According to PET-OMAD-S (machine-learned potential), CuRuZn2 in P4/mmm has a lowest optical phonon frequency at Γ (imaginary shown as negative) of 119.3 1/cm. At the DFT (PBEsol) level, AgInZr in P-62m shows a lowest optical phonon frequency at Γ (imaginary shown as negative) of 67.80 1/cm.